First-principles data

In monomer on monolayer MoSe2 | r²SCAN+rVV10 | distance to the nearest Se atom (at its lowest site): 2.99 Å | height above the clean surface's outermost atom (at its lowest site): 2.28 Å | Bader charge (at its lowest site): 0.62 e | magnitude of its Hirshfeld spin moment (at its lowest site): 0.10 μB